- AuCu3-type ScPd3, substitutional aluminum on the palladium site (Al_Pd), 1 in 24: SevenNet-0 (machine-learned potential) substitutional energy -0.52 eV
- rhombohedral GaAlO3 (No. 155), substitutional lead on the aluminum site (Pb_Al), 1 in 8: DFT-PBE substitutional energy 7.53 eV
- triclinic Sb6S2Se3Te4 (No. 1), substitutional arsenic on the tellurium site (As_Te) (site 4 of 4), 1 in 8: DFT (r2SCAN) (remark: doubtful: it includes the strain energy of another functional's geometry) substitutional energy 0.54 eV
- hexagonal TaSiC2 (No. 186), substitutional nitrogen on the carbon site (N_C) (next to 4 Ta), 1 in 24: DFT-PBEsol (remark: doubtful: it includes the strain energy of another functional's geometry) substitutional energy -1.98 eV
- monoclinic KSbSe2 (No. 13), substitutional tellurium on the selenium site (Te_Se) (site 2 of 2), 1 in 16: DFT-PBE substitutional energy 0.47 eV
- monoclinic CuAl3 (No. 12), substitutional germanium on the aluminum site (Ge_Al) (next to 9 Al and 3 Cu), 1 in 27: DFT-PBEsol (remark: doubtful) substitutional energy 0.43 eV
- ZnAl2O4 spinel (Fd-3m), Li substituting for Zn, 1 in 4: DFT (LDA) substitutional energy 1.20 eV
- monoclinic CsH2PO4 (No. 11), substitutional germanium on the phosphorus site (Ge_P), 1 in 4: SevenNet-0 (machine-learned potential) substitutional energy 3.78 eV
- trigonal WMoSSe3 (No. 156), substitutional arsenic on the selenium site (As_Se) (site 3 of 3), under -2% of biaxial strain in the (0001) plane, 1 in 12: PET-OMat-S+D3(BJ) (machine-learned potential) substitutional energy 1.03 eV
- orthorhombic ordered W0.25Mo0.75S2 (No. 25), substitutional tantalum on the molybdenum site (Ta_Mo) (site 3 of 3), 1 in 6: PBE+D3(BJ) substitutional energy -0.46 eV
- monoclinic W2Mo2SSe7 (No. 8), substitutional iodine on the selenium site (I_Se) (site 7 of 7), 1 in 14: PET-OMat-S+D3(BJ) (machine-learned potential) substitutional energy 0.97 eV
- trigonal ordered Ga0.5Al0.5N (No. 156), substitutional silicon on the gallium site (Si_Ga), 1 in 9: PET-OMAD-S (machine-learned potential) substitutional energy -1.33 eV
- In2AlAsSb2 (Imm2), Ge substituting for Al, under -4.5% of biaxial strain in the (001) plane ({001} on the underlying tetragonal axes), 1 in 5: PBEsol+D3 (remark: doubtful: it includes the strain energy of another functional's geometry) substitutional energy 1.02 eV
- Ni8GeSi3 (Pm), Ti substituting for Ni (site 5 of 8), 1 in 16: r²SCAN+rVV10 (remark: doubtful: it includes the strain energy of another functional's geometry) substitutional energy 0.47 eV
- monoclinic SrPd2As2 (No. 10), substitutional platinum on the palladium site (Pt_Pd), 1 in 12: DFT (r2SCAN) substitutional energy 0.17 eV
- SrCa2Cu3O6 (P2/m), Cl substituting for O (site 1 of 2), 1 in 12: SevenNet-l3i5 (machine-learned potential) substitutional energy 1.62 eV
- trigonal SnSSe (No. 156), substitutional arsenic on the selenium site (As_Se) (site 1 of 2), 1 in 8: SCAN (remark: doubtful: it includes the strain energy of another functional's geometry) substitutional energy 1.64 eV
- half-Heusler TiPtGe (No. 216), substitutional cobalt on the platinum site (Co_Pt), 1 in 8: revPBE (remark: doubtful: it includes the strain energy of another functional's geometry) substitutional energy 1.16 eV
- SiSn (P3m1), Bi substituting for Sn (site 1 of 3), 1 in 12: DFT (LDA) (remark: doubtful: it includes the strain energy of another functional's geometry) substitutional energy 1.00 eV
- monoclinic GeSi2N4 (No. 6), substitutional carbon on the nitrogen site (C_N) (site 3 of 8), 1 in 16: DFT-PBEsol substitutional energy 3.46 eV
- hexagonal InTe (No. 194), substitutional zinc on the indium site (Zn_In), 1 in 16: MACE-MPA-0+D3(BJ) (machine-learned potential) substitutional energy 0.29 eV
- tetragonal LaRu2P2 (No. 139), substitutional copper on the ruthenium site (Cu_Ru), 1 in 10: DFT-PBEsol substitutional energy 1.54 eV
- orthorhombic SrCdPI (No. 25), substitutional mercury on the cadmium site (Hg_Cd), 1 in 8: SevenNet-0 (machine-learned potential) substitutional energy 0.06 eV
- monoclinic CuAl7 (No. 10), substitutional tin on the aluminum site (Sn_Al) (site 2 of 5), 1 in 28: PBE+D3(BJ) (remark: doubtful: it includes the strain energy of another functional's geometry) substitutional energy 0.77 eV